Simulation summary

r2SCAN+rVV10 run on polar orthorhombic (Pca21) Hf₀.₅Zr₀.₅O₂ with Y on 6.25% of the cation sites and compensating vacancies on 1.56% of the O sites, Hf₁₅Zr₁₅Y₂O₆₃ SQS supercell, one configuration, matched to the polar phase's (111) plane at +2% biaxial strain, own lowest-energy orientation finished: effective coordination number of Y = 6.4, mean bond length of Y = 2.274 Å, effective coordination number of Hf = 6.6, mean bond length of Hf = 2.141 Å, effective coordination number of Zr = 6.5, mean bond length of Zr = 2.149 Å